First-principles data

When Ni2SiTe2 (P63/mmc) is calculated with r2SCAN+rVV10, the magnetic moment is 0.00 μB/atom.

When Cu1 La4 O7 (C2/m, #12) is calculated with r2SCAN+rVV10, the shear modulus is 58 GPa and the Young's modulus is 152 GPa.

When Bi2 O7 Te2 (C2/m, #12) is calculated with HSE06, the theoretical least direct gap is 4.17 eV.

We ran r2SCAN on a (1 2 1) slab of B1 Fe2 Ni1 (Pnma, #62) and found that its surface energy is 2.53 J/m2.

When Ir4 Mn1 V3 (Cmmm, #65) is calculated with r2SCAN, the largest atomic moment is 3.27 μB, the magnetisation is 0.05 T, the size of the spin polarisation at Fermi level is 21 % and the lead of parallel spins over the best other order is 21 meV per magnetic atom.

When O16 Sn7 Ti1 (R3̄, #148) is calculated with r2SCANh, the theoretical band gap is 3.15 eV.

When CdAu2SnSeS3 (Cm) is calculated with r2SCAN+rVV10, the formation energy is -0.27 eV/atom.

We ran r2SCAN on Ag2 Se3 Sn1 (Cmc2₁, #36) and found that its formation energy is -0.28 eV/atom.

We ran HSE06 on Br3 Ca1 Tl1 (Cmcm, #63) and found that its theoretical band gap is 4.62 eV.

We ran r2SCAN on a (0 1 0) slab of Ge4 Sc2 Ta3 (Pnma, #62) and found that its work function is 4.79 eV.

We ran r2SCAN on Ga1 H5 Mg1 (Pnma, #62) and found that its bulk modulus is 16 GPa.

When Cd1 Cu2 Se1 Si1 Te3 (Cm, #8) is calculated with HSE06, the theoretical least direct gap is 1.27 eV.

When Cu10Hg3Zn2Ge5S20 (C2) is calculated with HSE06, the theoretical band gap is 1.31 eV.

When Mg4 Sr1 Zn1 (Pmma, #51) is calculated with r2SCAN, the volume is 25.5 Å³/atom.

We ran r2SCAN on As1 Co1 Zr2 (P2₁/m, #11) and found that its elongation of the equilibrium shape is 1.03, its flatness of the equilibrium shape is 1.02, its share of the equilibrium shape on its main form of face is 28.7 %, its mean surface energy of the equilibrium shape is 1.57 J/m², its formation energy of a 5 nm particle is -0.595 eV per atom and its sphericity of the equilibrium shape is 0.92.

We ran B3LYP on Hg7 Mg8 O16 Si1 (C2/m, #12) and found that its theoretical band gap is 1.48 eV.

When kesterite Li₂CuPS₄ (gap: HSE06) is calculated with the Bethe-Salpeter equation (on r2SCAN's bands, from HSE06's gap), the photon energy of the first bright exciton (counted from HSE06's gap) is 3.08 eV.

We ran r2SCAN+rVV10 on Zn4O(AsO4)2 (P21/c) and found that its density is 5.22 g/cm³, its energy above competing phases is 2 meV/atom and its cohesive energy is 4.15 eV/atom.

We ran r2SCAN on In1 S6 Sm3 (Pnnm, #58) and found that its shear modulus is 41 GPa and its Young's modulus is 105 GPa.

We ran r2SCAN on C2 In1 Nb5 (Immm, #71) and found that its energy of the cheapest swap of two unlike atoms is 2.59 eV.

When Cu1 K1 Pd1 Se5 (P2₁/m, #11) is calculated with r2SCAN, the volume is 24.9 Å³/atom.

We ran r2SCAN on Fe3 Ga2 Mn1 (Cmmm, #65) and found that its volume is 12.8 Å³/atom.

We ran r2SCAN on dilute-limit Al incorporation in Co5 Fe2 (C2/m, #12) and found that its heat of solution of Al is -0.92 eV, its heat of solution of Al at saturation is 0.24 eV and its change of volume by one atom of Al is 1.0 Å³.

We ran r2SCAN on a (0 1 1) slab of Q-phase NaNbO₃ and found that its surface energy is 0.85 J/m2.